At the LAK on r2SCAN geometries level, an H atom (neighbours Ga at 1.69 Å (which has 4 O), Zn at 1.77 Å (3 O); nearest O at 2.62 and 2.69 Å) at an O vacancy holding one H (charge +1; as H on metal; the missing O was bonded to 1 In, 1 Ga and 2 Zn; nearest metals Ga at 1.9 Å, Zn at 2.0 Å, In at 2.3 Å, Zn at 2.6 Å and Ga at 3.5 Å) in amorphous InGaZnO4 of low density (5.53 g/cm³) (remark: such values missed their lab check, which had only other elements; a learned potential made the glass) shows a quadrupole coupling C_Q of ²H of 0.059 MHz and a field-gradient asymmetry η of 0.52.